Rb3LuP2 (space group Ibam) by r2SCAN+rVV10 => crystal density 3.85 g/cm³, ΔE vs. competing phases 9 meV per atom, cohesive energy Ec 3.16 eV atom⁻¹
SrZrN2 (space group P63/mmc) by r2SCAN+rVV10 => crystal density 5.98 g/cm³, ΔE vs. competing phases -101 meV per atom, cohesive energy Ec 6.02 eV atom⁻¹
LiBaCoH6 (space group R3m) by DFT (r2SCAN) => crystal density 3.30 g/cm³, ΔE vs. competing phases 20 meV per atom, cohesive energy Ec 2.92 eV atom⁻¹
Ti3Ni3Sb4 (space group I-43d) by DFT (r2SCAN) => crystal density 7.68 g/cm³, cohesive energy Ec 4.25 eV atom⁻¹
Sb2S3 (space group P21/m) by DFT (r2SCAN) => crystal density 4.29 g/cm³, ΔE vs. competing phases 19 meV per atom, cohesive energy Ec 3.08 eV atom⁻¹ [measured: Sb2S3 (Pnma): cohesive energy 3.12 eV per atom (heats of formation); Sb2S3 (stibnite, Pnma): density 4.63 g/cm³ (calculated from X-ray cell)]
LiPdF2 (space group P6_3/mmc) by DFT (r2SCAN) => crystal density 5.93 g/cm³, ΔE vs. competing phases -1 meV per atom, cohesive energy Ec 3.98 eV atom⁻¹, DOS at the Fermi level 0.13 per eV per atom
NaBaI3 (space group Pnma) by DFT (r2SCAN) => crystal density 4.42 g/cm³, ΔE vs. competing phases 7 meV per atom, cohesive energy Ec 3.22 eV atom⁻¹
PbNbS2 (space group P6_3/mmc) by DFT (r2SCAN) => crystal density 7.21 g/cm³, ΔE vs. competing phases 67 meV per atom, cohesive energy Ec 4.77 eV atom⁻¹, DOS at the Fermi level 0.23 per eV per atom
DyTi2O5 (space group Pbam) by DFT (r2SCAN) => crystal density 6.09 g/cm³, ΔE vs. competing phases 27 meV per atom
Rb2KTiOF5 (space group I4) by DFT (r2SCAN) => crystal density 3.52 g/cm³, ΔE vs. competing phases -31 meV per atom, cohesive energy Ec 4.71 eV atom⁻¹
K3Pd2AuH7 (space group P2/m) by r2SCAN+rVV10 => crystal density 4.91 g/cm³, ΔE vs. competing phases 32 meV per atom, cohesive energy Ec 2.72 eV atom⁻¹, DOS at the Fermi level 0.06 per eV per atom
CsGeI3 (space group R3m) by r2SCAN+rVV10 => crystal density 4.63 g/cm³, ΔE vs. competing phases -14 meV per atom, cohesive energy Ec 2.77 eV atom⁻¹
Zn3Al2Te6 (space group R3) by r2SCAN+rVV10 => crystal density 5.15 g/cm³, ΔE vs. competing phases 19 meV per atom, cohesive energy Ec 3.03 eV atom⁻¹
Zr2TiN3 (space group I4/mmm) by DFT (PBE) => crystal density 6.60 g/cm³, ΔE vs. competing phases 50 meV per atom, cohesive energy Ec 7.26 eV atom⁻¹, DOS at the Fermi level 0.40 per eV per atom
YCuSi (space group P6_3/mmc) by DFT (r2SCAN) => crystal density 5.37 g/cm³, ΔE vs. competing phases -69 meV per atom, cohesive energy Ec 4.96 eV atom⁻¹, DOS at the Fermi level 0.41 per eV per atom
NaVO2 (space group R-3m) by r2SCAN+U => crystal density 4.21 g/cm³, ΔE vs. competing phases -68 meV per atom
YRhO3 (space group Pnma) by DFT (r2SCAN) => crystal density 6.98 g/cm³, ΔE vs. competing phases -45 meV per atom, cohesive energy Ec 6.06 eV atom⁻¹
ZrPdAl (space group P-62m) by DFT (r2SCAN) => crystal density 7.03 g/cm³, ΔE vs. competing phases -24 meV per atom, cohesive energy Ec 5.26 eV atom⁻¹, DOS at the Fermi level 0.30 per eV per atom
AgCrGeS4 (space group C2/m) by DFT (r2SCAN) => crystal density 4.02 g/cm³, ΔE vs. competing phases 27 meV per atom, cohesive energy Ec 3.72 eV atom⁻¹
InTeI (space group P21/c) by r2SCAN+rVV10 => crystal density 5.24 g/cm³, ΔE vs. competing phases -27 meV per atom, cohesive energy Ec 2.73 eV atom⁻¹ [measured: density 5.07 g/cm³ (monoclinic, experimental density, not X-ray)]
V2WOs (space group Fm-3m) by DFT (r2SCAN) => crystal density 14.19 g/cm³, ΔE vs. competing phases 20 meV per atom, cohesive energy Ec 6.66 eV atom⁻¹, DOS at the Fermi level 0.46 per eV per atom
V3Rh (space group Pm-3n) by DFT (r2SCAN) => crystal density 7.94 g/cm³, cohesive energy Ec 5.23 eV atom⁻¹, DOS at the Fermi level 0.50 per eV per atom
Fe2N (space group Pnnm) by DFT (r2SCAN) => crystal density 6.95 g/cm³, ΔE vs. competing phases 102 meV per atom, cohesive energy Ec 4.71 eV atom⁻¹, DOS at the Fermi level 0.53 per eV per atom [measured: Fe2N (phase not stated): density 7.08 g/cm³ (X-ray density)]
Li3Be3SiAs2 (space group P-6m2) by DFT (r2SCAN) => crystal density 2.94 g/cm³, cohesive energy Ec 3.24 eV atom⁻¹, DOS at the Fermi level 0.193 per eV per atom